Computed values

Task: estimate the DFT-PBEsol result for TiSnS3 in Pnma.
Answer: ΔE_f -1.00 eV per atom